Task: estimate the CCSD(T)//ωB97X-D3(BJ) result for the production of NH2⁻ plus Ru(NH2) by dissociative attachment of a free electron to vapor-phase Ru(NH2)2 (remark: not checked against measurements; a ground state's spin is unsure).
Answer: thermochemical threshold energy at 0 K 2.51 eV

Task: estimate the ωB97M(2)//PBE0-D3(BJ) result for the gas-phase reaction ZrI4 + HF → ZrFI3 + HI (remark: not checked against measurements).
Answer: reaction enthalpy at 298 K -23.5 kJ/mol

Task: estimate the LC-ωPBE-D3(BJ)/SMD//B3LYP-D4 with no outer waters result for the aqueous conversion of [Cr(C3H2O4)(H2O)4]⁺ (octahedral, quartet, ligand bound by 2 carboxyl O) to [Cr(C3H3O4)(OH)(H2O)4]⁺ (octahedral, quartet, ligand bound by 1 carboxyl O, protonated at carboxyl O) (balanced by liquid water; ligand, in any protonation state: malonate) (remark: not checked against measurements).
Answer: standard Gibbs energy change at 25 °C 38.3 kJ/mol

Task: estimate the optB88-vdW//rev-vdW-DF2 result for CF2O adsorbed on Cu(111) (remark: the same calculation in rev-vdW-DF2 missed its lab check).
Answer: adsorption energy (negative if bound) -0.23 eV and formation energy (against H2O(g), CH4(g), HF(g) and H2(g)) 2.45 eV

Task: estimate the PBE0-D3(BJ)/SMD//B3LYP-D4 result for the aqueous cleavage of the Ge-O bond of Ge(OH)3-OGe(OH)3 (a cluster model of GeO2) by NH3 (3 further explicit waters, etchant at 1 mol/L, associative path) (remark: this method missed its lab check).
Answer: Gibbs energy of the third intermediate relative to the separated reactants (adduct, 25 °C) 39.4 kJ/mol, Gibbs energy of the fourth transition state relative to the separated reactants (Ge-O breaks, 25 °C) 40.5 kJ/mol and Gibbs energy of the product complex relative to the separated reactants (25 °C) 7.4 kJ/mol

Task: estimate the ωB97X-D3(BJ) result for the TS of the protolysis WF6(g) + HN(CH3)2(g) → W(N(CH3)2)F5(g) + HF(g) (singlet path).
Answer: H-F distance (forming bond) 1.01 Å and H-F Mayer bond order (forming bond) 0.74

Task: estimate the r²SCAN + a Boltzmann size-effect model result for D022 Al3Ti ((100) top surface, current in that plane and perpendicular to [010], single crystal with fully diffuse surfaces, D022 structure) (remark: not checked against measurements; its bulk resistivity comes from a calculation that missed its lab check).
Answer: thin-film resistivity at 295 K (5 nm thick) 23.6 μΩ cm, thin-film resistivity at 295 K (10 nm thick) 17.3 μΩ cm and thin-film resistivity at 295 K (20 nm thick) 13.7 μΩ cm

Task: estimate the transition-state theory on ωB97M-V//r²SCAN+rVV10 result for the reaction MoO2Br* + H2 → MoHO2* + HBr on β-Si3N4(0001) with 6.0 OH and 6.0 NH per nm², carrying the product of O-H* + MoO2Br2 → O-MoO2Br* + HBr (1.50 nm² cell, gas at 10 Pa) (remark: not checked against measurements; the reference surface relaxed to a lower form; the slab has a lower form).
Answer: Arrhenius activation energy of the reaction from the adsorbed state (250 °C) 1.44 eV, log10 of the rate constant of the reaction from the adsorbed state in s⁻¹ (250 °C) -3.7, log10 of the reverse rate constant in s⁻¹ (250 °C) 7.3, Arrhenius activation energy of desorption of the gaseous product (250 °C) 0.25 eV, log10 of the rate constant of desorption of the gaseous product in s⁻¹ (250 °C) 12.2 and log10 of the reaction probability per collision (250 °C) -16.8

Q: What does r²SCAN+rVV10 give for one Fe atom on free-standing monolayer 1T-HfSe2 with two Se vacancies, one in each face and as close as they can be (where it lands)?
A: The Bader charge of Fe is -0.39 e, the shortest Fe-Se distance is 2.38 Å and the shortest Fe-Hf distance is 2.64 Å.

Q: What does ωB97M-V/SMD//B3LYP-D4 with 12 explicit outer waters plus a DLPNO-CCSD(T) correction found without them give for the ligand exchange [Au(H2O)2]⁺ + NH2OH → [Au(NH2OH)(H2O)]⁺ + H2O in water (ligand, in any protonation state: hydroxylamine) (remark: the same calculation in ωB97M-V/SMD missed its lab check; the method's mean absolute error on like measurements is 2.3 log units)?
A: The log10 of the binding constant at 25 °C is 10.7.

Q: What does DFT (r2SCAN) give for an O atom (bonded to 1 Ga and 3 Zn; 2.93 Å from the defect) at an O vacancy (charge 0; the missing O was bonded to 2 Ga and 2 Zn; nearest metals Ga at 1.5 Å, Zn at 1.8 Å, Zn at 1.9 Å, Ga at 2.4 Å and Zn at 3.5 Å) in amorphous InGaZnO4 (cooled at 3 K/ps) (remark: not checked against measurements; a learned potential made the glass; with the core hole its sign may differ)?
A: The initial-state O 1s binding-energy shift (relative to its element's mean in the defect-free film) is 0.20 eV and the initial-state O 1s binding-energy shift (relative to the same atom without the defect) is -0.15 eV.

Q: What does RPBE//rev-vdW-DF2 give for HCN(ads) on W(110) (remark: the same calculation in rev-vdW-DF2 missed its lab check on binding energies)?
A: The harmonic free energy of adsorption at 10 Pa (200 °C) is -1.61 eV, the harmonic free energy of adsorption at 10 Pa (300 °C) is -1.34 eV and the harmonic free energy of adsorption at 10 Pa (400 °C) is -1.09 eV.

Q: What does DFT (r2SCAN) give for Ge_Al–V_Al in wurtzite AlN [P63mc, hexagonal] (in the lowest form on its migration path) (remark: a rival form or path lies close; not checked against measurements)?
A: The lowest principal value of the elastic dipole (positive if it expands the crystal) (charge -2, Fermi level at the valence band top) is -7.7 eV, the middle principal value of the elastic dipole (positive if it expands the crystal) (charge -2, Fermi level at the valence band top) is 16.1 eV and the highest principal value of the elastic dipole (positive if it expands the crystal) (charge -2, Fermi level at the valence band top) is 16.3 eV.

Task: estimate the HSE06 on r²SCAN geometries result for an O atom (bonded to 1 Ga and 2 Zn; to 1 In, 1 Ga and 2 Zn without the defect; 2.81 Å from the defect) at interstitial H (charge -1; as a hydroxyl; nearest metals In at 2.4 Å, Zn at 2.5 Å, In at 2.6 Å, Zn at 2.6 Å and Ga at 3.5 Å) in a-InGaZnO (In:Ga:Zn = 1:1:4) (remark: such values missed their lab check; a learned potential made the glass; it may ionize in a larger cell; metals trap two of the electrons, and in HSE06 such forms are almost never as stable as charge +1).
Answer: quadrupole coupling C_Q of ¹⁷O 4.89 MHz

Q: What does DFT (r2SCAN) give for an interstitial Mo atom in fluorinated silicate glass (SiOF) containing 7% F (charge 0, mean over cells) (remark: the glass is a bond-switching model)?
A: The Bader charge of Mo (at the start of migration) is 1.06 e, the net spin moment (at the start of migration) is 4 μB, the distance from Mo to its nearest atom (at the start of migration) is 1.97 Å and the strain energy of the glass (at the start of migration) is 6.37 eV.

Task: estimate the RPBE//r²SCAN+rVV10 result for the etch step (*O)3Si(OH) + HF(g) + HF(g) → (*O)2SiF(OH) + *OH + HF(g) (HF breaking the Si-O back bond, with a second HF as the proton's relay) on OH-covered amorphous SiO2 (4.1 nm⁻²) (at a site where one Si atom starts bonded to O at 1.60, O at 1.63, O at 1.64, O at 1.64 Å, 1.45 nm² cell) (remark: not checked against measurements; one patch of a glass that a learned potential made; one site of one small amorphous model; the surface is metastable, as it has a lower form).
Answer: co-adsorption energy of both molecules before reaction (negative if bound) -0.31 eV, reaction energy (from the separated reactants to the separated products) -0.51 eV, reaction energy (from the separated reactants to the separated products, at the best site found) -1.27 eV and reaction energy (from the separated reactants to the adsorbed products, before desorption) -0.58 eV

Q: What does rev-vdW-DF2 give for the reaction SiH3* → SiH2* + H* on Si/Ti-terminated Ti5Si3(0001) (remark: the program warned about an electronic state)?
A: The Si-H distance in the transition state (breaking bond) is 2.02 Å, the magnitude of the transition state's imaginary frequency (rigid slab) is 585 cm-1, the net Bader charge on the adsorbate in the transition state is -1.12 e and the zero-point correction to the forward barrier is -0.06 eV.

Q: What does r²SCAN with HSE06 band edges give for interstitial Si in α-Al2O3 [R-3c] (in the growth that favours it most, with chemical potentials relative to the elements of 0 eV for Si) (remark: a lower state may be missing; not checked against measurements)?
A: The formation energy with Fermi level at valence band top (charge +2) is -1.13 eV, the formation energy with Fermi level at valence band top (charge +1) is 5.15 eV, the formation energy with Fermi level at valence band top (charge 0) is 11.04 eV, the formation energy with Fermi level at valence band top (charge -2) is 25.24 eV and the formation energy with Fermi level at valence band top (charge -3) is 33.88 eV.

Task: estimate the HSE06 on r²SCAN geometries result for an O atom (bonded to 2 In and 2 Zn at 1.97 to 2.19 Å) in amorphous indium zinc oxide with an atomic In:Zn ratio of 2:1 (defect-free, quenched sample 2) (remark: such values missed their lab check; a learned potential made the glass).
Answer: quadrupole coupling C_Q of ¹⁷O 3.41 MHz

Task: estimate the DLPNO-CCSD(T)/CBS//B3LYP-D4 plus ωB97M-V/SMD solvation result for the oxidation by aqueous H2O2 of the Si–Si bond in silicon modeled as a Si(SiH3)(OH)F–SiH3 cluster (3 further explicit waters, etchant at 1 mol/L, multistep oxidation) (remark: this method missed its lab check; the change with temperature is unreliable).
Answer: log10 of the Eyring rate per bond in s⁻¹ (80 °C, 1 mol/L of etchant) -2.3

Q: What does r²SCAN+rVV10 give for one Ar atom in organosilicate glass (SiCOH) with one methyl group to each Si (modelled as Si22C22O33H66) (at one cell's bottleneck, centred 1.87 Å from the nearest atom of the undisturbed glass, closest contact Ar to H 2.63 Å, at the transition state) (remark: the glass is a bond-switching model)?
A: The harmonic wavenumber of the guest with the glass held still (highest mode) is 130 cm-1 and the harmonic wavenumber of the guest with the glass held still (2nd highest mode) is 60 cm-1.

Q: What does r²SCAN+rVV10//rev-vdW-DF2 give for Sc(cyclo[CCHCHCHCH])Cp2 adsorbed on Al/Sc-terminated Al3Sc(111) (remark: the same calculation in rev-vdW-DF2 missed its lab check; the surface itself rearranges)?
A: The formation energy (against Sc(s), CH4(g) and H2(g)) is 14.73 eV.

Q: What does B2GP-PLYP-D3(BJ)//ωB97X-D3(BJ) give for gaseous RuO(OH)2 (name: dihydroxooxoruthenium) (remark: the singlet is spin-contaminated, so the true gap may differ much; a ground state's spin is unsure)?
A: The electronic energy of the singlet relative to the triplet is 0.08 eV.

Q: What does hybrid DFT (HSE06) give for a Ni_Mg center in B1 MgO (remark: less sure for a partly filled d or f shell; the host's gap may be too narrow; this method missed its lab check)?
A: The transition level above valence band (+2/+1) is 0.57 eV, the transition level below conduction band (+2/+1) is 5.96 eV, the transition level above valence band (+1/0) is 1.00 eV, the transition level below conduction band (+1/0) is 5.53 eV, the transition level above valence band (0/-1) is 5.49 eV and the transition level below conduction band (0/-1) is 1.05 eV.